## rock-salt sodium hydride, (001) plane strained biaxially by +1%
PET-OMat-S (machine-learned potential) results
energy relative to the unstrained cell: 0.466 meV/atom
mean in-plane stress, positive in tension: 0.511 GPa

## B₂GaN₂P [#156]
DFT-PBE results
hole mass (harmonic mean over directions): 0.381 m_e

## WTiO4 [Pmn21]
DFT-PBEsol results
volume: 10.8 Å³ per atom

## Mo₃ReS₄Te₄ [#6]
r2SCAN+D3(BJ) results
shortest distance from Re to its first shell of neighbours: 2.424 Å
longest distance from Re to its first shell of neighbours: 2.866 Å

## ILaS₄Sc₂ [#123], -1% [100] uniaxial strain
HSE03 results
calculated band gap: 1.33 eV

## gold aluminum iodide AuAlI₄ [#166]
r2SCAN+D3(BJ)-ATM+SOC results
remark: doubtful: it includes the strain energy of another functional's geometry
formation energy: -0.38 eV per atom

## CoAl₂ intermetallic [#164], at 4 gigapascals
EAM (force field) results
remark: without LO-TO splitting
highest zone-center phonon frequency: 381 cm⁻¹

## Sc5In2N7 [C2/m]
optB88-vdW results
mean electron effective mass: 0.42 electron masses